Calculated properties

Compound  Case  Method  Remark  ¹¹⁵In quadrupolar coupling constant C_Q [MHz]
low-density amorphous InGaZnO4 (5.24 g/cm³)  In atom (bonded to 5 O at 2.05 to 2.24 Å), quenched, defect-free, sample ID 8  r²SCAN with semicore states  such values missed their lab check, which had only other elements; a learned potential made the glass  154